[HSE06 on r2SCAN geometries] amorphous InGaZnO4 of low density (4.75 g/cm³), O atom (bonded to 2 Ga and 1 Zn; 2.22 Å from the defect) at interstitial H (charge -1; as a hydroxyl; nearest metals In at 2.7 Å, In at 2.8 Å, In at 2.8 Å, Ga at 2.8 Å and Ga at 2.9 Å) (remark: such values missed their lab check; a learned potential made the glass; it may ionize in a larger cell; metals trap two of the electrons, and in HSE06 such forms are almost never as stable as charge +1; includes a lasting rearrangement of the glass): C_Q (e²qQ/h) of ¹⁷O = 5.20 MHz
[transition-state theory on r2SCAN+rVV10] amorphous SiO2 with 4.1 OH per nm², reaction O-H* + Hf(NEtMe)4 → O-Hf(NEtMe)3* + HNEtMe (Hf(NEtMe)4 = tetrakis(ethylmethylamido)hafnium) at a full inhibitor layer of (dimethylamino)trimethylsilane (bound by SiMe3(NMe2) + H* → SiC3H9* + C2H7N; 2.8 per nm²), 1.45 nm² cell, gas at 10 Pa (remark: not checked against measurements; an unconfirmed saddle; one patch of a glass that a learned potential made; the separated products may be too high; the slab has a lower form; with estimated vibrations): log10 of net reaction events per site per second at 150 °C, disregarding competing reactions = -21.9, log10 of net reaction events per site per second at 250 °C, disregarding competing reactions = -19.3, log10 of net reaction events per site per second at 350 °C, disregarding competing reactions = -17.4